DFT results

vdW-DF-cx run on Sb4(AsO4)(PO4)3 (Cm) finished: ΔHf = -1.8 eV per atom
LDA run on CdLa2Rh2 (P4/mbm) finished: shear modulus G = 24 GPa, Young's modulus E = 66 GPa
the study of a defect (r2SCAN, against HSE06's band edges) run on Ag2Ga2S3Se (C2), Ni at the Ga position (Ni(Ga)) finished: E_f(defect) at EF = (EV + EC)/2 for the most favorable chemical potentials = 0.68 eV, defect formation energy E_f (most stable site, EF at mid-gap, growth conditions favoring the defect) = 0.68 eV
G0W0 with the Bethe-Salpeter equation (from r2SCAN) run on Ca7Hf12SnO32 (Cm) finished: theoretical optical band gap (G0W0-BSE) = 4.26 eV, theoretical exciton binding energy Eb accounted for in the optical band gap = 0.68 eV
RPBE run on Co2ZnZr2 (P4/mbm), (201) slab finished: RPBE-calculated nitrogen adsorption energy ΔE_N* = -1.23 eV
G0W0 with spin-orbit coupling run on Mg2CdZn2Te5 (I-4m2) finished: theoretical band gap = 2.5 eV
HSE run on BGdN2 (R-3c) finished: theoretical Eg^dir = 3.41 eV
r2SCAN+U, scaled to measurement run on Sr2CaF6 (Immm) finished: Mn²⁺ emission energy (r2SCAN+U) = 2.37 eV
r2SCAN+rVV10 run on Ni8Zn (P-31m) finished: total magnetic moment per atom = 0.5 μB/atom
HSE run on BaCu6Ge2S8 (Pbcm) finished: total magnetic moment per atom = 0.0 μB/atom
r²SCAN run on ThCr2Si2-type Co2LaSi2, (105) slab finished: E_surf = 1.5 J/m2
r²SCAN run on AlY3 (Pm-3m) finished: atomic volume = 28 Å^3/atom